Compound & Symmetry & Case & Method & Remark & Result \\
\hline
Ba2Sr2P2O & I4/mmm & - & HSE06 & - & elastic constant C44 24.58 GPa; Poisson's ratio (Hill average) 0.237; longitudinal speed of sound in a polycrystal 4.589 km/s; transverse speed of sound in a polycrystal 2.695 km/s; elastic Debye temperature 291.6 K \\
G-phase Ti6Ni7Al16 & - & - & LDA & doubtful: it includes the strain energy of another functional's geometry & formation energy -0.6 eV per atom \\
Pt5Cu7 & C2/m & - & PET-OMat-S (machine-learned potential) & without LO-TO splitting & highest zone-center phonon frequency 220 cm⁻¹ \\
Tl2SiSe3 & P-1 & V_Se^× (site 1 of 3), 36-atom cell, from the pure elements & r2SCAN & - & formation energy 2.1 eV \\
Hf2S3Se & Pm & sheet, 2 layers & r2SCAN+D3(BJ) & - & ionization potential 6.3 eV \\
Ta2NbMoCo2 & Fmm2 & - & AM05 & - & density of states within about 0.4 eV of the Fermi level 0.970 states/eV per atom \\
Rh2Zn4GeSi & P-6m2 & V_Rh^× (next to 3 Ge and 8 Zn), 32-atom cell, from the pure elements & r2SCAN & - & formation energy 2.2 eV \\
Fe6Al3InSi6 & P1 & - & HSE06 & - & volume 12 Å³ per atom \\
TaV2Ir3Rh3Co3 & P-1 & - & optB86b-vdW & doubtful: it includes the strain energy of another functional's geometry & energy of mixing from VIrRhCo and TaIrRhCo in the Pmmm structure 13.22 meV/atom \\
TaGa2Al(100) surface & I4/mmm & 7.6 Å film & HSE03 & doubtful: it includes the strain energy of another functional's geometry & surface energy 1.8 J/m² \\
V5B2C & I4/mcm & - & LDA & - & density of states within about 0.4 eV of the Fermi level 0.507 states/eV per atom \\
Mg8In3(100) surface & C2/m & 4.8 Å film & LDA & doubtful & density of states within about 0.2 eV of the Fermi level 0.456 states/eV per atom \\
Sr2GeO4 & P2_1/c & - & HSE06 & - & calculated widest gap near the Fermi level 5.500 eV; calculated gap between filled and empty levels 5.500 eV \\
Zr2Pt2Ga & C2/c & - & HSEsol & - & density of states within about 0.2 eV of the Fermi level 0.641 states/eV per atom \\
CaZrN2 & R-3m & - & PBEsol & - & calculated widest gap near the Fermi level 0.365 eV; calculated gap between filled and empty levels 0.365 eV \\
CaCo2Si2N(100) surface & I4/mmm & 5.5 Å film & PBEsol+DMFT & - & largest lasting moment of a d shell in the paramagnet 0.412 μB; largest instantaneous moment of a d shell 1.378 μB; mass enhancement of the quasiparticles 1.601 \\
SnZrBr6 & C2/m & sheet, 2 layers & HSE06+D3 & doubtful & mean electron effective mass 0.68 electron masses \\
SnPtS2Se2 & Cm & - & r2SCAN+D3(BJ)-ATM+SOC & - & mean electron effective mass 0.43 electron masses \\
GaAl5P6 & P31m & O_P (site 2 of 3), 1 in 18 & r2SCAN & - & substitution energy -0.9 eV \\
BaPdAg2In4 & R-3m & Fe_Pd, 1 in 4 & WC & - & density of states within about 0.4 eV of the Fermi level 0.438 states/eV per atom; spin polarisation near the Fermi level -3.62 %; largest spin moment on one atom 2.318 μB \\
RhCo8 & I4/mmm & (100) surface, 7.5 Å film & PBEsol & - & density of states within about 0.2 eV of the Fermi level 1.161 states/eV per atom; spin polarisation near the Fermi level -60.67 %; largest spin moment on one atom 1.915 μB \\
AlB7Sb8 & Imm2 & - & PET-OMat-S (machine-learned potential) & - & shear modulus (Hill average) 44.89 GPa; Young's modulus (Hill average) 112.8 GPa; highest zone-centre vibration of the computed cell 608.6 cm⁻¹; energy of mixing from AlSb and BSb in the P42/mnm structure 95.64 meV/atom; Poisson's ratio (Hill average) 0.256; Vickers hardness (empirical estimate) 6.778 GPa \\
BaAg2F8 & I422 & - & optB86b-vdW & - & calculated widest gap near the Fermi level 1.747 eV; calculated gap between filled and empty levels 1.747 eV \\
Na3LaCl6(11-20) surface & R-3 & 7.0 Å film & HISS & - & electron affinity 1.6 eV \\
LaAuAs & P3m1 & - & HSE06 & - & density of states within about 0.2 eV of the Fermi level 0.504 states/eV per atom; mean Fermi velocity 4.548 10⁵ m/s \\
SrAuBi & F-43m & Bi_Au^×, 24-atom cell & HSE06 & - & density of states within about 0.4 eV of the Fermi level 0.247 states/eV per atom \\
RhSeI & P2_1/m & 2D sheet, 2 layers & r2SCAN+D3(BJ) & - & cleavage energy 0.3 J/m² \\
HfRhGe & P31m & Ge_Hf^×, 27-atom cell, from the pure elements & r2SCAN & - & formation energy 3.0 eV \\
SnGeSeTe & Pm & - & HSE06 & - & calculated widest gap near the Fermi level 0.314 eV; calculated gap between filled and empty levels 0.314 eV \\
BeZnGe2As4 & I-4 & (100) surface, 11.0 Å film & r2SCAN+D3(BJ)-ATM & - & surface energy 1.2 J/m² \\
CsSrBr3(10-11) surface & R-3 & 13.4 Å film & r2SCAN & - & surface energy 0.2 J/m² \\
Ga3PAs2 & C2221 & (110) surface, 5.3 Å film & HISS+SOC & doubtful: the cells may differ in a second way, such as a distortion that only some of them made, so their differences needn't come from the stated change & ionization potential 5.2 eV \\